{"formula": "InP (indium(III) phosphide)", "case": "C_P-V_P associate, charge 0, atom: P with 4 In at 2.53 to 2.59 Å, 4.2 Å from the defect", "xc": "r2SCAN ΔSCF", "remark": "such values missed their lab check, which had only other elements; one k-point can split like atoms by about 0.3 eV", "P 2p binding energy shift with respect to the pristine bulk [eV]": 0.15, "P 2p BE shift due to initial-state effects, relative to the perfect lattice [eV]": 0.19, "final-state contribution to the P 2p core-level shift relative to the perfect crystal [eV]": -0.04}